DFT results

low-density non-crystalline InGaZnO4 (mass density 5.24 g/cm³), O atom (bonded to 1 In and 2 Ga; 3.25 Å from the defect) at an O vacancy holding one H (charge -1; as H on metal; the missing O was bonded to 2 In and 1 Ga; nearest metals In at 1.6 Å, In at 2.0 Å, In at 2.9 Å, In at 3.5 Å and Ga at 3.5 Å) / LAK on r2SCAN geometries (remark: such values missed their lab check; a learned potential made the glass; metals trap two of the electrons, and in HSE06 such forms are almost never as stable as charge +1) / NQCC C_Q for ¹⁷O 4.94 MHz